First-principles data

r²SCAN+rVV10 predicts that a single Rh adatom on Cu(100) has an adatom–Cu bond length (shortest) at the lowest-barrier diffusion transition state of 2.32 angstrom, a saddle-point height over the outermost atom of the clean surface, lowest-energy hopping path of 1.73 angstrom, a q_Bader(TS), lowest-barrier hop of -0.15 e and an adatom spin moment magnitude (Hirshfeld) at the lowest-barrier hopping saddle point of 1.11 μB.